{"formula": "wurtzite AlN", "case": "V(N)-Mg(Al), charge -1, spin 1/2, about Cs symmetry, nucleus: Al with 3 N at 1.90 Å, with the most spin", "xc": "HSE06 hybrid DFT", "remark": "the sign means little, as η is near 1", "²⁷Al nuclear quadrupole coupling constant (NQCC) [MHz]": 3.09, "η_Q": 0.91}